Computed values

Compound	Symmetry	Functional	Remark	E$_{mix}$ (ref. MgCuAs and MgCuP, both P4/nmm) [meV/atom]
tetragonal ordered MgCuAs$_{0.25}$P$_{0.75}$	No. 107	DFT (LDA)	doubtful: it includes the strain energy of another functional's geometry	3.931